Computed values

According to r2SCAN, Be on Ga's site next to S on N's site in wurtzite GaN (P63mc) (charge 0, Cs symmetry, local vibrational mode: the 2nd highest of 5, in a phonon gap) has a mode kinetic energy fraction on the defect Be of 0.30, a modal KE fraction (N neighbour, 1.76 Å from defect Be) of 0.26, a KE(N)/KE(mode) for N at 1.75 Å from defect Be (higher ratio of 2 such atoms) of 0.10, a mode kinetic energy fraction on N at 1.75 Å from the defect Be atom (lower value of 2 such neighbors) of 0.10, a modal KE fraction (S neighbour, 2.14 Å from defect Be) of 0.05 and an angle of the mode eigenvector to the crystallographic c axis at the defect's beryllium atom of 21 degrees. According to r2SCAN, P on Ge's site next to interstitial O in diamond-cubic Ge (Fd-3m) (at the measured lattice, charge +1, Cs symmetry, local vibrational mode: the 3rd highest of 4) has a mode kinetic energy fraction on the defect P of 0.81, a fractional contribution to the mode kinetic energy from a Ge neighbour 2.38 Å away from the P of the defect of 0.10, a kinetic energy fraction of the mode localized on the larger contributor of the 2 Ge neighbors at 2.39 Å from the defect P of 0.03, a lower of the kinetic energy distribution (KED) fractions for the 2 germanium atoms 2.39 Å from the defect's phosphorus of 0.03 and an angular deviation from ⟨111⟩ of the motion of the phosphorus atom in the defect of 5 degrees. At the r2SCAN level, a vacancy of Be next to interstitial H in wurtzite BeO (P63mc) (charge 0, C1 symmetry, local vibrational mode: the only one, mainly a stretch of O-H) shows a mode kinetic energy fraction on the defect H of 0.94, a modal KE fraction (O neighbour, 0.99 Å from defect H) of 0.06 and an angle of the mode eigenvector to the crystallographic c axis at the defect's hydrogen atom of 71 degrees. At the r2SCAN level, the S_O–O_i pair in monoclinic Ga2O3 (charge 0, at a 3-fold site of O, Cs symmetry, local vibrational mode: the only one, shared by the defect's O and S) shows a mode kinetic energy fraction on the defect O of 0.69 and a mode kinetic energy fraction on the defect S of 0.25.